When ZnInGeAs$_{3}$ (Cm) (at T = 600 K) is calculated with r²SCAN+rVV10, the lattice thermal conductivity within one 100 nm grain (a) is 3.1 W/(m K), the lattice thermal conductivity within one 100 nm grain (b) is 4.1 W/(m K) and the lattice thermal conductivity within one 100 nm grain (c) is 3.0 W/(m K).

When bismuth tungstate (Bi$_{2}$WO$_{6}$) (Pca2$_{1}$) (at T = 300 K) is calculated with r2SCAN, the lattice thermal conductivity within one 100 nm grain (a) is 2.1 W/(m K), the lattice thermal conductivity within one 100 nm grain (b) is 1.0 W/(m K) and the lattice thermal conductivity within one 100 nm grain (c) is 2.3 W/(m K).

When Ba$_{3}$CoRu$_{2}$O$_{9}$ (P-3m1) (at T = 300 K) is calculated with r²SCAN+U, the lattice thermal conductivity within one 100 nm grain (a) is 4.5 W/(m K), the lattice thermal conductivity within one 100 nm grain (b) is 4.5 W/(m K) and the lattice thermal conductivity within one 100 nm grain (c) is 4.1 W/(m K).

We ran r²SCAN+rVV10 on Rb$_{2}$Pt$_{3}$S$_{4}$ (Fmmm) (at T = 300 K) and found that its lattice thermal conductivity within one 100 nm grain (a) is 3.1 W/(m K), its lattice thermal conductivity within one 100 nm grain (b) is 2.6 W/(m K) and its lattice thermal conductivity within one 100 nm grain (c) is 0.46 W/(m K).

When Cs$_{3}$LaY$_{2}$S$_{6}$ (C2/m) (at T = 600 K) is calculated with r²SCAN+rVV10, the lattice thermal conductivity within one 100 nm grain (a) is 1.2 W/(m K), the lattice thermal conductivity within one 100 nm grain (b) is 1.2 W/(m K) and the lattice thermal conductivity within one 100 nm grain (c) is 0.79 W/(m K).

When BaCaAs$_{2}$ (P-6m2) (at T = 300 K) is calculated with r²SCAN+rVV10, the lattice thermal conductivity within one 100 nm grain (a) is 2.9 W/(m K), the lattice thermal conductivity within one 100 nm grain (b) is 2.9 W/(m K) and the lattice thermal conductivity within one 100 nm grain (c) is 3.3 W/(m K).

When lanthanum(III) selenide (La$_{2}$Se$_{3}$) (P2$_{1}$/m) (at T = 600 K) is calculated with r²SCAN+rVV10, the lattice thermal conductivity within one 100 nm grain (a) is 0.96 W/(m K), the lattice thermal conductivity within one 100 nm grain (b) is 1.3 W/(m K) and the lattice thermal conductivity within one 100 nm grain (c) is 0.80 W/(m K).

We ran r2SCAN on copper bismuth oxide (Bi$_{2}$CuO$_{4}$) (I4cm) (at T = 300 K) and found that its lattice thermal conductivity within one 100 nm grain (a) is 3.4 W/(m K), its lattice thermal conductivity within one 100 nm grain (b) is 3.4 W/(m K) and its lattice thermal conductivity within one 100 nm grain (c) is 4.9 W/(m K).

When Ba3LaInS6 (R-3c) (at 300 K) is calculated with r²SCAN+rVV10, the lattice thermal conductivity within one 100 nm grain (a) is 1.1 W/(m K), the lattice thermal conductivity within one 100 nm grain (b) is 1.1 W/(m K) and the lattice thermal conductivity within one 100 nm grain (c) is 1.7 W/(m K).

When Sr2TmRuO6 (P21/c) (at 300 K) is calculated with r2SCAN, the lattice thermal conductivity within one 100 nm grain (a) is 2.5 W/(m K), the lattice thermal conductivity within one 100 nm grain (b) is 2.6 W/(m K) and the lattice thermal conductivity within one 100 nm grain (c) is 2.6 W/(m K).

We ran r2SCAN on Ba3CuPtO6 (C2/c) (at 600 K) and found that its lattice thermal conductivity within one 100 nm grain (a) is 2.3 W/(m K), its lattice thermal conductivity within one 100 nm grain (b) is 1.5 W/(m K) and its lattice thermal conductivity within one 100 nm grain (c) is 2.3 W/(m K).

When BaGdCl$_{5}$ (C2/c) (at T = 300 K) is calculated with r²SCAN+rVV10, the lattice thermal conductivity within one 100 nm grain (a) is 0.93 W/(m K), the lattice thermal conductivity within one 100 nm grain (b) is 0.60 W/(m K) and the lattice thermal conductivity within one 100 nm grain (c) is 0.90 W/(m K).

When LaSnF7 (P21/c) (at 300 K) is calculated with r2SCAN, the lattice thermal conductivity within one 100 nm grain (a) is 1.3 W/(m K), the lattice thermal conductivity within one 100 nm grain (b) is 1.5 W/(m K) and the lattice thermal conductivity within one 100 nm grain (c) is 1.5 W/(m K).

When Ga$_{7}$Te$_{10}$ (R32) (at T = 600 K) is calculated with r²SCAN+rVV10, the lattice thermal conductivity within one 100 nm grain (a) is 0.35 W/(m K), the lattice thermal conductivity within one 100 nm grain (b) is 0.35 W/(m K) and the lattice thermal conductivity within one 100 nm grain (c) is 0.59 W/(m K).

When Mg$_{2}$Al$_{2}$Te$_{2}$S$_{3}$ (P-3m1) (at T = 300 K) is calculated with r²SCAN+rVV10, the lattice thermal conductivity within one 100 nm grain (a) is 3.9 W/(m K), the lattice thermal conductivity within one 100 nm grain (b) is 3.9 W/(m K) and the lattice thermal conductivity within one 100 nm grain (c) is 0.52 W/(m K).

We ran r²SCAN+U on BaCoP$_{2}$O$_{7}$ (P-1) (at T = 600 K) and found that its lattice thermal conductivity within one 100 nm grain (a) is 1.5 W/(m K), its lattice thermal conductivity within one 100 nm grain (b) is 0.73 W/(m K) and its lattice thermal conductivity within one 100 nm grain (c) is 1.0 W/(m K).